First-principles data

gaseous Al(iPr-guan)2(NMe2), from the crystal with space group C2/c, 2 formula units per primitive cell | rev-vdW-DF2 | molecular dipole moment: 4.12 D | d_avg(Al–N): 1.971 Å
non-crystalline SiBCN with 8 atom % H (represented by Si₂₈B₂₄N₅₄C₈H₁₀), reaction Si-N + NH3 → Si-NH2 + H-N of one molecule with one Si-N bond, one bond selected for low TS and product energies, r = 1.84 Å, CN(attacked Si) = 4 N, CN(leaving N) = 3 Si, angles to the bond at the leaving atom 108° and 129° | r²SCAN+rVV10 (remark: not checked against measurements; the glass is a bond-switching model; this glass's gap and easiest reactions may be those of defects) | reactant complex energy with respect to the isolated molecule and the empty glass: -1.41 eV
w-AlN with 16.7% Sc on the cation sublattice, ordered as complete columns parallel to c, Al₄₀Sc₈N₄₈ supercell, zero stress | DFT-r2SCAN | a lattice parameter: 3.184 Å | unit-cell parameter c: 5.000 Å
freestanding monolayer h-BN with Ge substituted at the B site | r²SCAN+rVV10 (remark: depends on the cell's size; not checked against measurements) | formation energy when neutral (from diamond-structure Ge and α-B): 4.77 eV
CH₂CHCHCO* → CHCHCHCO* + H* on Rh(211) | RPBE//rev-vdW-DF2 (remark: not checked against measurements) | reaction energy E_rxn, non-interacting separate adsorbates: 0.11 eV
TiSi₂ in Fddd, orthorhombic, H at a vacancy trap on the Ti sublattice, H coordinated by 2 Si and 1 Ti, vacancy formation energy included, H referenced to H₂ gas and removed Ti to elemental Ti | r²SCAN+rVV10 on rescaled r²SCAN geometries (remark: not checked against measurements) | heat of solution without zero-point correction: 4.51 eV | ZPE-corrected solution energy (ZPE from r2SCAN): 4.55 eV
CH₃CH₂CH₂CH₂* → CH₃CH₂CH₂CH* + H* on Ru(10-11) | rev-vdW-DF2 (remark: this method missed its lab check) | forward activation barrier from the adsorbed reactant: 0.35 eV
bond-breaking step that turns adsorbed Al(CH₃)₃Cl into adsorbed Al(CH₃)₃ plus chlorine adatom on Al/Rh-terminated RhAl(110) | RPBE//rev-vdW-DF2 (remark: a pose with a barely broken bond is lower) | forward activation barrier from the adsorbed reactant: 0.11 eV
TiC in Fm-3m, cubic, manganese diffusing by the vacancy mechanism, on the C sublattice, in a pair with one C vacancy | optB86b-vdW on r²SCAN geometries (remark: the same calculation in r2SCAN missed its lab check; a lower path may be missing) | extrinsic diffusion activation energy (fixed vacancy concentration): 1.34 eV
aqueous oxidation of the Si-Si bond of SiH2(OH)-SiH2CH3 (a cluster model of carbon-doped silicon) by H2O2, +3 explicit H2O, 1 M etchant, 1-step oxidation, alternative to the lowest route found | ωB97M-V/C-PCM//B3LYP-D4 (remark: this method missed its lab check) | activation free energy at 25 °C (largest rise from the reactants or any earlier minimum): 124.1 kJ/mol
amorphous Al₂O₃ with 7.2 OH per nm², carrying the product of O-H* + WF₆ → O-WF₅* + HF, H2 adsorbed, 1.11 nm² supercell | r²SCAN+rVV10 (remark: one patch of a glass that a learned potential made; the precursor's own reaction is doubtful; the slab has a lower form) | closest H···Al contact, H of the molecule to Al of the surface: 2.94 Å | adsorbate net charge from Bader analysis: 0.00 e
amorphous InZnO_x (In/Zn = 1/3), Zn atom (bonded to 4 O; 3.40 Å from the defect) (the higher in shift of 2 such) at an O vacancy (charge 0; the missing O was bonded to 1 In and 3 Zn; nearest metals Zn at 1.6 Å, Zn at 1.8 Å, In at 1.9 Å, Zn at 3.1 Å and Zn at 3.2 Å) | DFT-r2SCAN (remark: not checked against measurements; a learned potential made the glass; it may ionize in a larger cell; with the core hole its sign may differ) | initial-state contribution to the Zn 1s binding energy shift from the average over Zn atoms in the defect-free film: 0.01 eV | Zn 1s binding energy shift without final-state effects, relative to the same atom in the absence of the defect: -0.06 eV
Si₃H₈* + Cl* -> SiH₃SiH₂SiH₂* + HCl* step on the Si-terminated Mo₃Si(110) slab | harmonic transition-state theory on optB88-vdW//rev-vdW-DF2 (remark: the same calculation in rev-vdW-DF2 missed its lab check on barriers; an adsorbate has partly split) | log10 of the reverse rate constant in s⁻¹ at 300 °C, per site at unit coverages: 9.3
wurtzite ZnO with Li on 8.33% of the cation sites and Ga on 8.33% of the cation sites, stress-free, one quasi-random Zn40Li4Ga4O48 cell, single domain | r²SCAN+rVV10 (remark: this method missed its lab check) | piezoelectric coefficient d33: 13.8 pm/V | piezoelectric coefficient d31: -6.6 pm/V | piezoelectric coefficient d15: -13.7 pm/V | effective piezoelectric coefficient d33,f of a clamped film along c: 6.85 pm/V
Hf₅Si₃ in P6₃/mcm, hexagonal, r2SCAN-relaxed structure | PBEsol + Boltzmann transport with a constant mean free path (remark: not checked against measurements) | Δρ⊥/ρ0 (orbital, averaged over three axes, Bλ = 100 T·nm): 2.4 % | Δρ⊥/ρ0 (orbital, averaged over three axes, Bλ = 1000 T·nm): 42 % | orbital Δρ∥/ρ0 averaged over three axes at Bℓ = 100 T·nm: 1.1 % | orbital Δρ∥/ρ0 averaged over three axes at Bℓ = 1000 T·nm: 14 %
beta-Si₃N₄ in P6₃/m, hexagonal, nitrogen antisite on the silicon site (N_Si), N↑ − N↓ equivalent to 1 μB at q = 0 and 0 μB at q = -1, higher-lying local minimum at q = -1 | DFT-r2SCAN (remark: such energies were too low in their lab check) | vertical emission energy for radiative electron capture at charge state 0: 2.47 eV | vertical optical ionization energy, electron to the conduction band, initial charge state -1: 3.86 eV | vertical transition energy for radiative hole capture, initial charge state -1: 1.13 eV | Franck-Condon photoionization energy for hole release from charge 0: 2.52 eV